According to PET-OMAD-S (machine-learned potential), Li2BaTiO4 (I-42m) (+0.75% uniaxial strain along [001]) has an energy relative to the unstrained structure of 0.153 meV per atom and a uniaxial stress (tension positive) of 0.503 GPa.

According to PET-MAD-S 1.6 (machine-learned potential), SnAl2Se (I-42d) (+2% (110) biaxial strain) has an energy relative to the unstrained structure of 6.885 meV per atom and an average in-plane stress (σxx + σyy)/2 (tensile > 0) of 2.032 GPa.

According to GGA-PBEsol, Cd4MgZnSe5Te (Cm) (-3% biaxial strain in the (001) plane) has an energy relative to the unstrained structure of 10.38 meV per atom and an average in-plane stress (σxx + σyy)/2 (tensile > 0) of -2.030 GPa.

According to PET-OMAD-S+D3(BJ) (machine-learned potential), TaAgCl6 (R-3) (+1.5% biaxial strain in (0001), no Poisson relaxation) has an energy relative to the unstrained structure of 1.841 meV per atom and an average in-plane stress (σxx + σyy)/2 (tensile > 0) of 0.806 GPa.

At the GGA-PBEsol level, Ag5Sn (P-62m) (+1% biaxial strain in the (0001) plane) (remark: doubtful) shows an energy relative to the unstrained structure of 1.992 meV per atom.

At the r²SCAN level, Al4InSb5 (I-4m2) (-2.4% biaxial strain in (001), no Poisson relaxation) shows an energy relative to the unstrained structure of 14.00 meV per atom and an average in-plane stress (σxx + σyy)/2 (tensile > 0) of -3.227 GPa.

According to PET-OMAD-S+D3(BJ) (machine-learned potential), MgCdHg2Se4 (I-42m) (+1.6% uniaxial strain along [100]) has an energy relative to the unstrained structure of 0.462 meV per atom and a uniaxial stress (tension positive) of 0.341 GPa.

According to r²SCAN+D3(BJ)+SOC, ZnBaTe2O7 (Ama2) (-3% (001) biaxial strain) has an energy relative to the unstrained structure of 17.44 meV per atom and an average in-plane stress (σxx + σyy)/2 (tensile > 0) of -6.939 GPa.

At the MACE-MPA-0 (machine-learned potential) level, NiBaO3 (P63mc) (uniaxial [1-100] strain of +1.6%) shows an energy relative to the unstrained structure of 1.574 meV per atom and a uniaxial stress (tension positive) of 2.341 GPa.

According to MACE-MPA-0+D3(BJ) (machine-learned potential), wolframite-type ScNbO4 (P2/c) (-1% uniaxial strain along [001]) has an energy relative to the unstrained structure of 0.751 meV per atom and a uniaxial stress (tension positive) of -2.023 GPa.

According to GGA-PBEsol, YHOSe (P21/m) (-1.5% (001) biaxial strain) has an energy relative to the unstrained structure of 3.123 meV per atom and an average in-plane stress (σxx + σyy)/2 (tensile > 0) of -2.067 GPa.

At the SG4 level, Rb2SeBr4 (I4/mmm) (+2% biaxial strain in the (110) plane, other dimensions held) shows an energy relative to the unstrained structure of 1.507 meV per atom and an average in-plane stress (σxx + σyy)/2 (tensile > 0) of 0.344 GPa.